Simulation summary

NiZrGe [Pnma, orthorhombic], (0 1 0) face, thickness t = 7.7 Å; r2SCAN; workfunction 4.26 eV
SnNb4Se8 [F-43m, cubic], (0 0 1) face, thickness t = 5.3 Å; r2SCAN; workfunction 4.89 eV